DFT results

AuFeTe2 (space group P-6m2), pressurized to 2 GPa; DFT-PBEsol; average DOS within approximately ±0.4 eV of the Fermi level: 0.877 states/eV per atom; spin polarization near E_F: -63.76 %; highest spin magnetic moment among all atomic sites: 2.868 μB
WMoRuO9 (space group P4mm), ε_biax = +2% in the (110) plane, all other strains zero; DFT-PBEsol (remark: doubtful); average DOS within approximately ±0.4 eV of the Fermi level: 0.319 states/eV per atom
Cu6SbAsS8 (space group Pm), ε_biax = -1.2% in the (100) plane; DFT (LDA); average DOS within approximately ±0.4 eV of the Fermi level: 0.320 states/eV per atom
Ba3Mo2O7 (space group I4/mmm); DFT (LDA); average DOS within approximately ±0.4 eV of the Fermi level: 0.370 states/eV per atom
TaRuN2 (space group P-3m1); r2SCAN+D3(BJ)-ATM+SOC; average DOS within approximately ±0.4 eV of the Fermi level: 0.545 states/eV per atom
Tl4AgScH8 (space group Cmmm); DFT-PBE; average DOS within approximately ±0.4 eV of the Fermi level: 0.284 states/eV per atom
MoVSe4 (space group Pc); SCAN; average DOS within approximately ±0.4 eV of the Fermi level: 0.594 states/eV per atom; spin polarization near E_F: 24.90 %; highest spin magnetic moment among all atomic sites: 1.723 μB
W3ReTe8 (space group P-6m2), pressurized to 1.5 GPa; rVV10 (remark: doubtful); average DOS within approximately ±0.4 eV of the Fermi level: 0.285 states/eV per atom
Ag4Cu5Sn2Sb (space group Cm), ε_biax = -1.5% in the (001) plane; DFT-PBEsol; average DOS within approximately ±0.4 eV of the Fermi level: 0.289 states/eV per atom; E_strained − E_unstrained: 3.080 meV per atom; direction-averaged in-plane stress σ_ip (positive for tension): -1.732 GPa
Pb3SnNb2O9 (space group P4/mmm); vdW-DF2; average DOS within approximately ±0.4 eV of the Fermi level: 0.291 states/eV per atom
SiWO5 (space group Pmma); DFT-PBEsol; average DOS within approximately ±0.4 eV of the Fermi level: 0.307 states/eV per atom
Pd6Si2Ge (space group P-6); revTPSS; average DOS within approximately ±0.4 eV of the Fermi level: 0.206 states/eV per atom
Ti5RuAl10 (space group P4mm); WC; average DOS within approximately ±0.4 eV of the Fermi level: 0.538 states/eV per atom
GaB5N4Sb2 (space group Amm2); r2SCAN+D3(BJ); average DOS within approximately ±0.4 eV of the Fermi level: 0.285 states/eV per atom
TiVSi4 (space group P21/m); DFT (LDA); average DOS within approximately ±0.4 eV of the Fermi level: 0.511 states/eV per atom
ZrVSi4 (space group P2/c), at the lattice parameters of ZrTiSi4; DFT-PBEsol; average DOS within approximately ±0.4 eV of the Fermi level: 0.401 states/eV per atom
Ge2InSbTe5 (space group P-3m1); rev-vdW-DF2; average DOS within approximately ±0.4 eV of the Fermi level: 0.233 states/eV per atom
Sc3B5N8 (space group P3m1); r2SCAN+SOC; average DOS within approximately ±0.4 eV of the Fermi level: 0.301 states/eV per atom
HfNbN2 (space group Cm), ε_biax = +2% in the (001) plane, all other strains zero; DFT-PBEsol; average DOS within approximately ±0.4 eV of the Fermi level: 0.357 states/eV per atom; E_strained − E_unstrained: 19.54 meV per atom; direction-averaged in-plane stress σ_ip (positive for tension): 13.80 GPa
TaWMo2S8 (space group Pmm2), +0.8% strain applied along the [001] axis; GFN1-xTB (tight binding); average DOS within approximately ±0.4 eV of the Fermi level: 0.306 states/eV per atom; E_strained − E_unstrained: 0.542 meV per atom; σ (uniaxial, tension positive): 1.258 GPa
NbWTi2O8 (space group Pm), ε_biax = -0.5% in the (001) plane; RPBE; average DOS within approximately ±0.4 eV of the Fermi level: 0.418 states/eV per atom
InB7N8 (space group P-6m2); vdW-DF2 (remark: doubtful); average DOS within approximately ±0.4 eV of the Fermi level: 0.055 states/eV per atom
Ir3Ge7-type trimolybdenum heptaantimonide, +1.5% [111] uniaxial strain, lateral dimensions fixed; DFT-PBEsol; average DOS within approximately ±0.4 eV of the Fermi level: 0.841 states/eV per atom; E_strained − E_unstrained: 3.067 meV per atom; σ (uniaxial, tension positive): 3.073 GPa
ordered AlP0.5Sb0.5 (space group P3m1), at the lattice parameters of Al2PAs; DFT-PBEsol; average DOS within approximately ±0.4 eV of the Fermi level: 0.076 states/eV per atom